Computed values

* Fe2BiSbO8 (Immm), +1.6% uniaxial strain along [100]: DFT-PBEsol magnetization M 0.00 μB per atom
* Cs3ClBr2 (P-3m1): DD-r2SCANH theoretical bandgap 7.58 eV
* BiSbV2O8 (P2), +4.5% biaxial strain in the (100) plane: DFT-r2SCAN mean atomic volume 17.8 Å³ per atom
* TaIr (Cmcm): RPA@r2SCAN formation energy from the elements -0.61 eV/atom
* ReRuRhGe (F-43m): vdW-DF2 (remark: without LO-TO splitting) ω_max(Γ) 122 cm-1
* Rh (P63/mmc): DFT-PBEsol mean magnitude of the group velocity on the Fermi surface 4.211 10⁵ m/s
* MgMn2O3 (Immm), on the lattice of MgCu2O3: DFT (LDA) magnetization M 1.56 μB per atom
* RbCdYBr6 (P312): DFT (LDA) average high-frequency dielectric constant 3.192, isotropically averaged refractive index n(λ → ∞) 1.787, optical birefringence (extraordinary minus ordinary) -0.151
* tetradymite-type Bi2Te2Se, +3.6% shear strain between [11-20] and [1-100]: GFN1-xTB (tight binding) strain energy 3.024 meV per atom, shear stress τ 0.933 GPa
* Hf2TiC2 (R-3m): PET-OMAD-S (machine-learned potential) Hill-averaged shear modulus G_H 80.22 GPa, Hill Young's modulus E_H 206.1 GPa, elastic stiffness c11 338.7 GPa, elastic stiffness c12 90.76 GPa, elastic stiffness c13 64.05 GPa, elastic stiffness c33 323.6 GPa
* SnZrI6 (R-3): DFT-PBEsol highest Γ-point phonon frequency of the simulation cell 161.0 cm-1
* Al5AgSe8 (F-43m): DFT-r2SCAN orientationally averaged effective hole mass (harmonic average) 0.793 mₑ, highest Γ-point phonon frequency of the simulation cell 384.9 cm-1